Computed values

Crystal, Symmetry, Method, ρ_calc [g cm⁻³], Energy relative to competing phases [meV/atom], Cohesion energy [eV/atom], D(EF) [per eV per atom]
Ba4As3, I-43d, r2SCAN+rVV10, 5.28, 42, 3.91, 1.16